With HISS, we obtain for V_O near the Al₂O₃/GaN(0001) interface (2.7 Å into amorphous Al₂O₃ from interface 1 (Ga face, (0001), of GaN)) (remark: one site in one model; includes a wider rearrangement of the stack; a nearby site is lower; a lower state of another sort isn't counted; a lower structure may be missing; the same calculation in HSE06 missed its lab check) a transition level above valence band of GaN (+2/0) of 4.04 eV.